According to r²SCAN, WReSb in F-43m has an atomic volume of 19.4 Å^3/atom.
At the r²SCAN level, Sc₂Mg₃Cd₃ in P4̄m2, No. 115 shows an atomic volume of 21.2 Å^3/atom.
According to r2SCAN, of the electrons alone, at long wavelengths, CsLi₂AcF₆ in Fm3̄m, No. 225 has a refractive index of 1.627 and a linear birefringence of 0.000.
According to r²SCAN, NbRh2B2 in P31 has a magnetic moment of 0.00 μB/atom.